Calculated properties

RPBE on r2SCAN geometries gives the recoil ejection of HfS4 from the surface of S-substituted reconstructed clean monoclinic HfO2(001), with 8.5 S per nm² on O sites (outward normal recoil on the HfS4 moiety as a whole, bridging ligands shared with neighbours included, surface coordination 2 Hf-O/7 S-Hf, Hf 1.38 Å down from the highest atom, 1.06 nm² surface cell, 0 K) (remark: not checked against measurements) a ΔE for removal of neutral HfS4 to infinity (all atoms frozen) of 17.06 eV.
ωB97X-D3(BJ) gives the transition state for the gas-phase ligand-exchange reaction WBr5 + SiCl4 → WBr4Cl + SiBrCl3 (via the spin-doublet route) an imaginary frequency ν‡ (absolute value) of 62 cm⁻¹, a sum of Hirshfeld charges on the atoms of the first reactant of 0.07 e and a sum of atomic spin populations over the first reactant of 0.96.
DFT (r2SCAN) gives Ru (ruthenium) [#225] (constant hydrostatic P = −2 GPa, tension ∥ [100], other σij relaxed, σ and ε referenced to the state under P alone) (remark: past the first instability in r2SCAN) a transverse strain along [010] at 22.5% tensile strain of -4.9 %, a transverse strain along [010] at 25% tensile strain of -5.3 %, a transverse strain along [010] at 27.5% tensile strain of -5.8 % and a transverse strain along [010] at 30% tensile strain of -6.2 %.
HISS predicts that Ag_In in c-indium oxide (at the In site with 6 O neighbors (average distance 2.19 Å), spin moment 0 μB in the 0 charge state and 1 μB in the -1 charge state) (remark: such barriers missed their lab check, and real ones can be far lower) has a classical electron capture barrier at charge 0 from the configuration coordinate diagram of 0.00 eV and a ΔEb for e⁻ capture (Marcus), initial charge state 0 of 0.01 eV.
r2SCAN + T-matrix and Boltzmann transport predicts that Mg_i in wurtzite zinc oxide (q = +2, without phonon-carrier scattering, orientational average) (remark: this method missed its lab check on dopants that give free carriers; the defect's scattering is probably a little low; rough, as an atom is too loosely held to be harmonic) has a 300 K lattice thermal conductivity at a defect density of 1E17 cm-3 of 48.1 W/(m K), a phonon thermal conductivity at 300 K and a defect density of 1 × 10¹⁸ cm⁻³ of 47.6 W/(m K), a phonon thermal conductivity at 300 K and a defect density of 1 × 10¹⁹ cm⁻³ of 43.4 W/(m K), a κph (T = 300 K, N_def = 1 × 10²⁰ cm⁻³) of 26.4 W/(m K) and a kL (300 K, defect conc. 1e21 cm⁻³) of 7.51 W/(m K).
LC-ωPBE-D3(BJ)/SMD//B3LYP-D4 gives H2O2-mediated In-N cleavage of cluster In(NH2)2(NH3)-NHIn(NH2)2(NH3) (modelling InN) in aqueous solution, O-O bond kept (plus 3 explicit H2O, etchant conc. 1 M, route beginning with attachment of the incoming group to the metal) (remark: this method missed its lab check; includes the metal's uptake of water; the metal may hold too few waters; forms with a further bridge, which can be much lower, were left out) a ΔG of the reactant complex vs. separated reactants (25 °C) of -204.7 kJ/mol, a ΔG_TS1 relative to the sum of the isolated reactants (In–O bond making, T = 25 °C) of -188.0 kJ/mol, a Gibbs free energy of the intermediate (bond intact, new non-water ligand on the metal) relative to the separated reactants at 25 °C of -217.7 kJ/mol, a free energy of the second transition state (In–N bond breaking) relative to the isolated reactants at 25 °C of -171.5 kJ/mol and a ΔG of the product complex vs. separated reactants (25 °C) of -198.4 kJ/mol.
hybrid DFT (HSE06) gives Al on Si's site next to F on O's site in alpha-quartz SiO2 [P3221] (in its lowest form at each charge) (remark: the pair may not be bound; energies and stresses disagree on it; not checked against measurements) a relaxation volume of the defect with charge -2, electron chemical potential at the VBM of 12.7 Å3 and a defect relaxation volume in charge state -2 at EF = E_CBM of -20.9 Å3.
LAK on r2SCAN geometries predicts that a Zn atom (bonded to 5 O at 1.96 to 2.25 Å) in amorphous phase of InGaZnO4 (3 K/ps quench) (pristine structure from quench run 6) (remark: such values missed their lab check; a learned potential made the glass) has a ⁶⁷Zn C_Q of 11.6 MHz.
HISS predicts that a vacancy of Si next to interstitial H in beta-Si3N4 [P63/m] (net spin 1 μB at charge -2 and 0 μB at charge -3) (remark: one charge is never the lowest (negative U); this method missed its lab check) has a (2-/3-) CTL above the VBM of 2.84 eV and a (2-/3-) CTL below the CBM of 3.79 eV.
transition-state theory on rev-vdW-DF2 on r2SCAN+rVV10 geometries predicts that one H2 molecule in amorphous Ta3N5 (remark: not checked against measurements; a learned potential made the glass; for the intact gas, which may also react with the glass; may be too low, as a cell with no path isn't counted; uncertain by an order of magnitude or more; a real film may be far more permeable) has a log₁₀[P/(mol m⁻¹ s⁻¹ Pa⁻¹)] for the dilute gas at 25 °C, 2-cell median of -46.2, a log₁₀[P/(mol m⁻¹ s⁻¹ Pa⁻¹)] for the dilute gas at 200 °C, 2-cell median of -34.2 and a log₁₀[P/(mol m⁻¹ s⁻¹ Pa⁻¹)] for the dilute gas at 400 °C, 2-cell median of -28.1.
r2SCAN with HSE06 band edges predicts that vanadium on the aluminum site in ordered Ga0.125Al0.875N [#8] (ordered alloy, Wyckoff position 4b, coordinated by 4 N at an average distance of 1.89 Å) (remark: such peaks were too low in GaN; this method missed its lab check on levels) has a vertical emission energy for radiative electron capture by the +1 state of 1.97 eV.
r2SCAN+rVV10 gives a gain peak (mostly the antisymmetric C-H stretch of CH3 bonded to Si) in the infrared difference spectrum (after less before, reacting groups only, field normal to the surface, 20 cm-1 line width) of the step S-H* + SiMe3(NMe2) → S-SiMe3* + HNMe2 on fully passivated Ge(100)-2×1 with one SH on each dimer atom along one side of the row and one H on each along the other (1.3 nm² surface cell) (remark: the product may have lower forms) a harmonic vibrational frequency of 3102 cm⁻¹.
DFT (r2SCAN) predicts that the (C_Si + C_Si) complex in 4H-silicon carbide (4H phase, q = +2, Si lattice site with 4 Si–C distances of 1.88–1.89 Å) (remark: such values missed their lab check) has a C 1s binding energy shift relative to defect-free bulk in the initial-state approximation (single atom 2.9 Å from the defect centre) of 1.95 eV and a C 1s binding energy shift relative to defect-free bulk in the initial-state approximation (single atom 3.4 Å from the defect centre) of 2.40 eV.
r2SCAN+rVV10 predicts that a freestanding (011)-oriented ZrO2 thin film 8 cation layers thick, cut from the ferroelectric orthorhombic Pca2_1 phase (bulk P along [001], HCl surface density of 3 per 38 Å² on each of the two faces) (remark: not checked against measurements; it may have no barrier to the lower form; only metastable) has an average M–Cl_3c bond length on the negative polar face of 2.77 Å and an average partial charge (Bader) of Cl with cation coordination number 3 at the negative polar surface of -0.69 e.
r2SCAN-D4//ωB97X-D3(BJ) predicts that the reactant complex of the gas-phase abstraction Rh(EtCp)(chd) + Br → Rh(cyclo[C(CH2CH2)CHCHCHCH])(chd) + HBr (doublet; chd: 1,3-cyclohexadiene) (remark: not checked against measurements) has an enthalpy minus the summed enthalpies of the isolated reactants, all at 298 K of -121.9 kJ/mol.
PBEsol on HSE06 geometries predicts that the (F_O + Y_Ge) complex in α-quartz germanium dioxide (charge +1, spin 1/2, about C1 symmetry, nucleus: Y with 5 O at 2.00 to 2.76 Å and 1 F at 2.19 Å, part of the defect, 2.63 Å from the atom with the most spin) (remark: the isotropic part lacks core polarization) has an isotropic HFCC of ⁸⁹Y of 3.92 MHz and a ⁸⁹Y uniaxial hyperfine constant (A∥ − a_iso)/2 of 0.05 MHz.
HSE06//r2SCAN+rVV10 predicts that InP(110) slab, initially bare, with O surface coverage of 12.2 atoms per square nanometre (1.47 nm² supercell) (remark: a rebuilt layer, which a real surface needn't reach; r2SCAN+rVV10 missed its lab check on level shifts) has a VBM of the upper half of the slab vs. vacuum of -6.20 eV and a LUMO level of the upper half of the slab relative to vacuum of -4.20 eV.
ωB97M-V/C-PCM//B3LYP-D4 gives wet-chemical oxidation of the Si-Si bond in the silicon model cluster SiH3-SiH3 by aqueous H2O2 (with 6 extra water molecules treated explicitly, 1 mol L⁻¹ etchant, oxidation via a multistep mechanism) (remark: this method missed its lab check) a ΔG of the reactant complex vs. separated reactants (25 °C) of 35.5 kJ/mol, a G_rel of the 1st TS (Si–O formation with 2-fold H transfer, 25 °C, separated reactants as reference) of 109.6 kJ/mol, a Gibbs free energy change for forming the intermediate adduct from the separated reactants at 25 °C of 98.8 kJ/mol, a relative Gibbs energy of TS2 at 25 °C (forming Si–O, breaking Si–Si and O–O, 2 H transfers, separated reactants = 0) of 137.8 kJ/mol and a ΔG of the product complex vs. separated reactants (25 °C) of -473.2 kJ/mol.
B2GP-PLYP-D3(BJ)//ωB97X-D3(BJ) predicts that the gas-phase dissociative ionization e⁻ + Hf(vinyl)(NMe2)3 → Hf(NMe2)3⁺ + C2H3 + 2 e⁻ (remark: not checked against measurements) has a thermodynamic threshold (T = 0 K) of 9.12 eV.
ωB97M-V//ωB97X-D3(BJ) predicts that the gas-phase ligand exchange SiHF3 + AlH3 → SiH2F2 + AlH2F (remark: not checked against measurements) has a ΔH_rxn at 298 K of -28.3 kJ/mol, a ΔG_rxn (100 °C, 1 bar) of -35.1 kJ/mol, a ΔG_rxn (200 °C, 1 bar) of -36.8 kJ/mol, a ΔG_rxn (300 °C, 1 bar) of -38.4 kJ/mol and a ΔG_rxn (400 °C, 1 bar) of -40.0 kJ/mol.
HSE06//r2SCAN+rVV10 gives AlN(0001), with NH2 on three in four of the top Al atoms and NH3 on the rest, after adsorbing 2.0 HF per nm² (1.00 nm² cell) (remark: the polar slab has an unscreened field) a change in vacuum level on surface modification, aligned to the potential in the slab interior of 0.03 eV.
DFT (r2SCAN) gives vanadium interstitial in amorphous Cu50Zr50 (largest-void insertion with ionic relaxation, mean of the per-site values) (remark: a learned potential made the glass) a net Bader charge on V at the saddle point of the lowest-barrier jump of -0.36 e, an atomic volume of V from Bader analysis, saddle point of the easiest hop of 17.4 Å3, a V magmom at the transition state of the easiest hop of 1.80 μB and a V nearest-neighbor distance in the transition state of the easiest hop of 2.45 Å.
DFT (r2SCAN) gives an O atom (bonded to 2 In, 1 Ga and 1 Zn; to 1 In, 1 Ga and 1 Zn without the defect; 3.96 Å from the defect) at an O vacancy with one H 2.2 Å away (charge -1; as H on metal; the missing O was bonded to 1 Ga and 2 Zn; the metals nearest to the vacant site are In at 1.6 Å, In at 1.8 Å, Ga at 2.5 Å, Zn at 2.6 Å and Zn at 3.2 Å) in amorphous InGaZnO_x (In/Ga/Zn molar ratio 2/1/3) (remark: not checked against measurements; a learned potential made the glass; the structure isn't a minimum in HSE06; metals trap two of the electrons, and in HSE06 such forms are almost never as stable as charge +1; includes a lasting rearrangement of the glass; without the cell's charged background, about 0.2 eV higher per unit of positive charge; with the core hole its sign may differ) an initial-state oxygen 1s core-electron binding energy minus its mean value in the film without defects of 0.26 eV and an initial-state O 1s core-level binding energy shift relative to the same atom in the defect-free structure of 0.25 eV.
collision-limit rate theory on CCSD(T)//ωB97X-D3(BJ) gives the gas-phase oxidative addition CoCp(CO) + HBr → CoHCpBr(CO) (remark: the same calculation in ωB97M-V missed its lab check on rates; no saddle was found, and the real rate may be far lower; a species has a lower, rearranged form; needs a change of spin, so may be far slower; another path, which needs no crossing of spins, may set the rate; may be far slower at low pressure) an upper limit on log10 of the high-pressure limiting rate coefficient in cm³ molecule⁻¹ s⁻¹ for the singlet channel at 100 °C of -9.5, an upper limit on log10 of the high-pressure limiting rate coefficient in cm³ molecule⁻¹ s⁻¹ for the singlet channel at 200 °C of -9.5, an upper limit on log10 of the high-pressure limiting rate coefficient in cm³ molecule⁻¹ s⁻¹ for the singlet channel at 300 °C of -9.4 and an upper limit on log10 of the high-pressure limiting rate coefficient in cm³ molecule⁻¹ s⁻¹ for the singlet channel at 400 °C of -9.4.
DFT (r2SCAN) gives Cd_i diffusion in WSi2 (tungsten disilicide) [#139] (remark: not checked against measurements; may not be converged with the cell's size; a lower, disordered structure isn't counted) a formation energy of the highest transition state for Cd migration, referenced to bulk Cd of 9.45 eV.
HISS predicts that Cl_O in cubic yttrium oxide [#206] (M_tot = 0 μ_B at q = +1, M_tot = 1 μ_B at q = 0) has a ΔQ (+1/0) of 2.78 amu^½ Å and a peak atomic displacement for the +1/0 charge-state pair of 0.14 Å.
rev-vdW-DF2 gives the reaction SiH2Cl2* → SiH2Cl* + Cl* on Si-terminated NbSi2(10-12) precovered with 6.5 Br per nm² (1.53 nm² cell) (remark: this method missed its lab check on clean surfaces' barriers; the surface itself rearranges; an adsorbed state may be short-lived; the layer rearranges into a higher form than its reference, and a lower one may exist; only an estimate, as no saddle converged) a forward activation barrier from the adsorbed reactant of 1.15 eV.
hybrid DFT (HSE06) predicts that the (Sc_Ga + Be_i) complex in α-gallium nitride (ground-state structure at each charge state q) (remark: not checked against measurements) has a min eig(Pij), elastic dipole tensor, q = +2, EF − E_VBM = 0 (positive for expansion) of 13.1 eV, an intermediate principal value of the elastic dipole tensor (positive = expansive) for charge state +2, Fermi level at the VBM of 15.0 eV and a largest eigenvalue of the defect force-dipole tensor at charge +2, with the Fermi level at the valence band edge (positive when the defect expands the lattice) of 18.0 eV.
HSE06 on r2SCAN geometries predicts that an O atom (neighbours Ga at 1.86 Å (which has 3 O), Ga at 1.89 Å (4 O), Ga at 1.93 Å (4 O); 3.22 Å from the defect) at an O vacancy with one H 3.0 Å away (charge 0; as a hydroxyl; the missing O was bonded to 1 In and 2 Ga; the metals nearest to the vacant site are Ga at 1.4 Å, In at 1.7 Å, Ga at 1.7 Å, Ga at 3.3 Å and Ga at 3.4 Å) in amorphous InGaZnO_x (In/Ga/Zn molar ratio 1/4/1) (remark: not checked against measurements; a learned potential made the glass; it may ionize in a larger cell) has a ¹⁷O a_iso of -124 MHz, a ¹⁷O HFC tensor principal value of least magnitude of -117 MHz, a principal value of A(¹⁷O) with the second-largest magnitude of -117 MHz and a principal ¹⁷O HFCC (largest in magnitude) of -139 MHz.
DD-r2SCAN gives Re on Al's site in alpha-Al2O3 [R-3c] (net spin 1 μB at charge -1 and 0 μB at charge -2) (remark: such values missed their lab check) a luminescence band width at 0 K for capture of a hole by the defect with charge -2 of 0.71 eV.
rev-vdW-DF2 predicts that an ordered monolayer of the phosphonic acid C11H25O3P (R-PO(OH)2 → RPO3H* + ½ H2, R = undecyl) on adsorbate-free Ag(111) surface (Γ = 3.97 molecules nm⁻², 2/cell) (remark: this kind of calculation missed its lab check; such tilts were far too large) has a mean θ_tilt (tail axis to surface normal) of 44 °.
rev-vdW-DF2 predicts that an ordered monolayer of the thiol C8H18S (R-SH → RS* + H*, R = octyl, H* on a surface anion) on clean β-Ga2O3(010) (Γ = 1.46 molecules nm⁻², 1/cell) (remark: this kind of calculation missed its lab check; such changes were mostly too negative) has a coating-induced work function change Δφ from the vacuum level shift under flat-band conditions of -1.31 eV.